Q: What does r2SCAN give for V2AlC (P63/mmc) (MAX-phase structure, in tension along [10-10], other stresses relaxed)?
A: The distance between the V-C neighbours that the load stretches most (at 27.5% tensile strain) is 2.454 Å, the distance between the V-C neighbours that the load stretches most (at 30% tensile strain) is 2.498 Å and the distance between the V-C neighbours that the load stretches most (at 32.5% tensile strain) is 2.542 Å.